Simulation summary

formula & case & functional & remark & ¹⁷O quadrupole coupling constant (C_Q) [MHz] & EFG asymmetry parameter η \\
\hline
amorphous 1:4:1 indium-gallium-zinc oxide & O atom (neighbours Ga at 1.84 Å (which has 4 O), Ga at 1.86 Å (4 O), Zn at 2.01 Å (4 O); 2.18 Å from the defect) at an O vacancy (charge +2; the missing O was bonded to 2 Ga and 1 Zn; nearest metals Ga at 2.0 Å, Ga at 2.3 Å, Ga at 2.6 Å, Zn at 2.7 Å and In at 3.4 Å) & LAK on r2SCAN geometries & such values missed their lab check; a learned potential made the glass; includes a lasting rearrangement of the glass & 3.64 & 0.20 \\